Calculated properties

Crystal  Space group  Theory  Remark  Result
ordered CdS0.25Te0.75  I-42m, #121  Stillinger-Weber (force field)  -  volume 31 Å³/atom
Sr4ZnS5  I4/mmm, #139  r2SCAN meta-GGA  -  volume 26 Å³/atom
ScHfSn  P4/nmm, #129  GGA-PBEsol  -  bulk modulus 89 GPa
TiCo2In  Fm-3m, #225  r2SCAN meta-GGA  doubtful  lowest optical phonon at the zone centre (negative if imaginary) 200.6 cm⁻¹